First-principles data

* layered hexagonal phase of AlN containing zinc at 25% and zirconium at 25% of the cation sites, constrained to stay flat, cell and ions relaxed to zero stress, single Al24Zn12Zr12N48 SQS cell: r2SCAN+rVV10 (remark: not checked against measurements) energy relative to the wurtzite phase 123.6 meV per formula unit
* one Cr atom on suspended single-layer 1H-WSe2 with two adjacent Se2 double vacancies, each an empty column, at the transition state for crossing the sheet: r2SCAN+rVV10 sheet distortion energy (E_dist) 2.18 eV
* Pt(CH3)3(ads) → Pt(CH3)2(ads) + CH3(ads) on PtSi(011) with Si termination, axes b < a < c: r2SCAN+rVV10//rev-vdW-DF2 (remark: this method puts whole depositions too far uphill; a pose with a barely broken bond is lower) ΔE_rxn (species adsorbed separately) -1.77 eV
* chlorinated monoclinic HfO2(-111), with 2.3 terminal Cl and 6.9 bridging Cl per nm², surface Cl atom (bonded to 3 Hf; 1.0 Å below the surface's top heavy atom; one of 3 alike): r2SCAN ΔSCF on r2SCAN+rVV10 geometries (remark: its lab check passed, but had no case like this) Cl 2p3/2 binding energy (referenced to the vacuum level, calibrated to one measured line) 206.14 eV
* organosilicate glass (SiCOH) with CH3/Si = 1/3 (Si30C10O55H30 model), one CO molecule: r2SCAN on r2SCAN+rVV10 geometries (remark: not checked against measurements; the glass is a bond-switching model; in some cells the gas only turns or shifts at the saddle, or the top is approximate, as no saddle converged, or a lower site may be missing, or a lower path may be missing) median migration energy Em of 5 model cells (deepest site to the peak of the lowest-barrier path across the glass) 0.72 eV
* single gas-phase pair of neutral Rb and Te atoms, lowest state found, referenced to the free atoms: scalar-relativistic CCSD(T) (remark: not checked against measurements) pair potential V(r) at r = 0.4 Å 5346.3 eV, pair potential V(r) at r = 0.45 Å 3796.0 eV, pair potential V(r) at r = 0.5 Å 2791.0 eV, pair potential V(r) at r = 0.6 Å 1621.8 eV, pair potential V(r) at r = 0.7 Å 980.2 eV, pair potential V(r) at r = 0.8 Å 596.0 eV
* gaseous Ru(chd)(CO)3, 10 Pa in 100 Pa of N2, chd: 1,3-cyclohexadiene: unimolecular rate theory on ωB97M-V//PBE0-D3(BJ) (remark: this method missed its lab check on main-group rates; faster routes may be missing) log10 of the upper limit to the total single-step unimolecular decomposition rate in s⁻¹ at 100 °C -3.8, log10 of the upper limit to the total single-step unimolecular decomposition rate in s⁻¹ at 200 °C 0.9, log10 of the upper limit to the total single-step unimolecular decomposition rate in s⁻¹ at 300 °C 4.0, log10 of the upper limit to the total single-step unimolecular decomposition rate in s⁻¹ at 400 °C 5.7, lower bound on decomposition temperature T_dec, defined by a total one-step unimolecular rate of 0.01 s⁻¹ 130 °C
* regular Si-Si bond with added H near the interface of Si4O5N2 on Si(001), Si side of interface 1, d = 1.0 Å: HSE06 hybrid DFT (remark: one site in one model; the passivant doesn't stay bonded at the defect; not checked against measurements) binding energy referenced to a single H atom in vacuum (p-type limit with EF at the Si VBM, positive for exothermic binding) 2.52 eV, binding energy referenced to a single H atom in vacuum (Fermi level midway between the Si VBM and CBM, positive for exothermic binding) 1.96 eV